We ran Boltzmann equation in PET-MAD (on a structure that the potential relaxed and DFT didn't) on La4PoO4Se (P4/mmm, No. 123) (temperature: 300) and found that its mean free path above which phonons carry half of the heat at 300 K (Boltzmann transport, machine-learned potential) is 24.9 nm. When NaReN2 (P-6m2, No. 187) (temperature: 300) is calculated with Boltzmann equation in PET-MAD (on a structure that the potential relaxed and DFT didn't), the mean free path above which phonons carry half of the heat at 300 K (Boltzmann transport, machine-learned potential) is 101.4 nm.